DFT results

(0 1 0)-oriented RuY₃ surface (#62), Y termination above YRu by DFT (r2SCAN) -> work function φ 2.7 eV
Sc6FeAs2 (P-62m), (11-20) surface, ending in 2 Sc over FeAs2 by DFT (r2SCAN) -> work function φ 3.1 eV
(101̄1)-oriented hexagonal Laves phase Fe₂Hf surface, a half-occupied layer of Hf termination above HfFe by DFT (r2SCAN) -> work function φ 3.8 eV
(1 0 0)-oriented La₆Ge₂Te₃Se surface (#12), La termination above LaGeTe by r²SCAN+rVV10 -> work function φ 3.0 eV